| crystal | symmetry | case | method | result |
|---|---|---|---|---|
| TaMoB | No. 63 | (131) surface plane | r²SCAN | surface energy 3.39 J/m2 |
| Sc2Si2O7 | No. 2 | - | r²SCAN | calculated band gap 5.18 eV |